Simulation summary

According to r2SCAN ΔSCF on r2SCAN+rVV10 geometries, an O atom (in C12H10Co2O6; bonded to C; one of 5 alike) of reacted dicobalt hexacarbonyl tert-butylacetylene (rearranged) on hydroxylated monoclinic ZrO2(-111), with 4.5 bridging OH per nm² (coverage 0.75 per nm²) (remark: its lab check passed, but had no case like this; other products may be lower) has an initial-state contribution to the O 1s core-level shift relative to the substrate peak of 3.37 eV.
According to HSE06 ΔSCF on r2SCAN geometries, a Zn atom (neighbours O at 1.88, 1.94, 1.97 and 2.07 Å; nearest metal Zn at 2.65 Å; 2.69 Å from the defect) at interstitial H (charge +1; as a hydroxyl; nearest metals Zn at 2.5 Å, In at 2.7 Å, Zn at 2.7 Å, In at 2.8 Å and Ga at 3.1 Å) in amorphous In-Ga-Zn oxide (In:Ga:Zn = 2:3:1) (remark: not checked against measurements; a learned potential made the glass; includes a lasting rearrangement of the glass; without the cell's charged background, about 0.2 eV higher per unit of positive charge) has a Zn 2p core-level shift (CLS) from the mean Zn binding energy in the pristine film of -0.25 eV.
At the transition-state theory with Eckart tunneling on ωB97M-V//ωB97X-D3(BJ) level, the gas-phase addition Mo((CH3)3CN)2Cl2 + H2O → Mo((CH3)3CNH)((CH3)3CN)(OH)Cl2 (remark: not checked against measurements; may be far slower at low pressure) shows a log10 of the fraction of collisions leading to reaction at 100 °C (high-pressure limit) of -11.2, a log10 of the fraction of collisions leading to reaction at 200 °C (high-pressure limit) of -10.1, a log10 of the fraction of collisions leading to reaction at 300 °C (high-pressure limit) of -9.2 and a log10 of the fraction of collisions leading to reaction at 400 °C (high-pressure limit) of -8.6.
At the DFT (r2SCAN) level, V on Si's site in TiSi2 (space group Fddd) (remark: not checked against measurements) shows a V impurity formation energy, referenced to bulk V and bulk Si of 1.16 eV.
At the RPBE on r2SCAN geometries level, vacancy-mediated migration of Os in NbAl<sub>3</sub> (space group I4/mmm) (on Al's site, paired with a vacancy of Al) (remark: the same calculation in r2SCAN missed its lab check) shows an activation energy for diffusion with a frozen-in vacancy concentration of 1.15 eV.
According to r2SCAN on r2SCAN+rVV10 geometries, a free-standing (001) film of 6 cation layers cut from antipolar orthorhombic (Pbca) Hf0.5Zr0.5O2 (indexed on a 10.0 × 5.2 × 5.1 Å cell, Hf and Zr in alternate planes, at -1.5% biaxial strain, bare) (remark: not checked against measurements; it may have no barrier to the lower form; only metastable) has an E<sub>surf</sub> (mean of both faces, relative to the equally strained crystal) of 1.85 J m-2, an energy relative to the unstrained bulk monoclinic (P21/c) phase of 562.0 meV per cation and an absolute value of the vacuum-level discontinuity across the film of 0.00 eV.
According to hybrid DFT (HSE06), an O vacancy neighboring substitutional Ti on the Hf site (VO–TiHf) in zircon-type HfSiO<sub>4</sub> (in its lowest form at each charge) (remark: not checked against measurements) has an algebraically smallest eigenvalue of P<sub>ij</sub>, the elastic dipole tensor, in the +2 charge state with E<sub>F</sub> at the valence-band edge (positive if the crystal expands) of -14.7 eV, an intermediate principal value of the elastic dipole tensor (positive = expansive) for charge state +2, Fermi level at the VBM of -5.9 eV and a largest elastic dipole eigenvalue at charge +2, Fermi energy at the valence-band maximum (positive if the lattice expands) of 6.5 eV.
At the (RPA+rSE)@PBEsol//r2SCAN+rVV10 level, the reaction HCl(g) → HCl(surface, split or whole) on α-quartz SiO2(10-10) with 7.6 vicinal silanols per nm², after adsorbing 0.8 HCl per nm² (1.31 nm² cell) (remark: not checked against measurements) shows a ΔE<sub>r</sub> averaged over coverage from 0 to this value of -0.30 eV.
According to DFT (r2SCAN), Ru substituting for Al at the coincidence interface of RuAl(110) with Si-terminated 3C-SiC(111) (one antisite atom per 1.64 nm², matched at 13:20 surface cells, rotated by 16.1°, SiC strained by 0.8% and -1.3%) (remark: not checked against measurements; an idealized interface, with no sites tried inside the SiC; the host has moments that may be an artifact; includes a transfer of charge that parted faces wouldn't have) has a free-surface segregation energy from a substitutional site in bulk RuAl (negative if bound) (antisite atom on the SiC fracture surface) of 1.26 eV.
According to r2SCAN with half a core hole, an O atom (neighbours Zn at 2.00 Å (which has 4 O), In at 2.05 Å (5 O), In at 2.13 Å (6 O), Zn at 2.18 Å (5 O)) in amorphous multicomponent oxide with In, Ga and Zn cations in a mole ratio of 2:1:3 (defect-free, quenched sample 6, 1 eV broadening, energy scale calibrated to ZnO's measured peak) (remark: not checked against measurements; a learned potential made the glass) has a maximum cross-section σ<sub>max</sub> of the 1st of 2 O K-edge absorption peaks of 1.00 Mb and an O K-edge absorption cross section at the 2nd of 2 peaks of 1.36 Mb.
According to r2SCAN ΔSCF on r2SCAN+rVV10 geometries, a C atom (in C2H5S; bonded to 2 H, C and S) of reacted EtSH (split into C2H5S (on Al) and H (on O)) on bare amorphous Al2O3 (coverage 0.90 per nm²) (remark: not checked against measurements; one small patch, and a learned potential made the glass; other products may be lower) has a core-level binding-energy shift of C 1s with respect to C bonded to 2 H, C and S in EtSH vapor of -1.20 eV, an initial-state part of the C 1s shift (relative to C bonded to 2 H, C and S in gaseous EtSH) of -0.20 eV and a final-state (screening) part of the C 1s shift (relative to C bonded to 2 H, C and S in gaseous EtSH) of -1.00 eV.
At the rev-vdW-DF2 level, the surface reaction CH<sub>3</sub>C(O)<sub>2</sub>CHC(CH<sub>3</sub>)O(ads) + O(ads) → CH<sub>3</sub>C(O)<sub>2</sub>CHC(CH<sub>2</sub>)O(ads) + OH(ads) on Ir(100) shows a breaking C-H bond distance at the TS of 1.38 Å, a length of the forming H-O bond in the transition state of 1.23 Å, an imaginary frequency of the transition state (magnitude, rigid slab) of 1149 1/cm, a transition-state net Bader charge of the adsorbate of -1.76 e and a zero-point energy correction to the forward activation energy of -0.13 eV.